DFT results

At the PBEsol on HSE06 geometries level, the aluminum vacancy in theta-Al2O3 (q = +1, S = 1, 4-coordinate Al site, mean Al–O distance 1.77 Å, near-C1 symmetry) (remark: the state is in doubt) shows a N↑ − N↓ summed over all Al atoms of -0.01 electrons and a N↑ − N↓ summed over all O atoms of 2.01 electrons.
At the r²SCAN on HSE06 geometries level, O on N's site next to a vacancy of N in wurtzite AlN (P63mc) (charge +1, spin 1/2, about Cs symmetry) shows a N↑ − N↓ summed over all Al atoms of 0.70 electrons, a N↑ − N↓ summed over all N atoms of 0.23 electrons and a N↑ − N↓ summed over all O atoms of 0.07 electrons.